Task: estimate the hybrid DFT (HSE06) result for Pb4GeS2Se3 (R-3m) (-1.5% biaxial strain in the (11-20) plane).
Answer: computed E$_{g}$ 0.47 eV